First-principles data

Calculations on a neutral In vacancy in InGa2P3 in P21 (24-atom cell, from the pure elements) with DFT-PBEsol (remark: doubtful) yield a defect formation energy of 3.78 eV. With DFT-PBEsol, we obtain for neutral V_O in a sheet of H2CdO2 (relative to the pure elements, supercell of 35 atoms) a defect formation energy of 3.20 eV.